Simulation summary

| compound | symmetry | functional | lowest zone-center optical phonon frequency (negative if imaginary) [1/cm] |
|---|---|---|---|
| ZrAu2Ga | Fm-3m | PET-OMat-S (machine-learned potential) | 85.34 |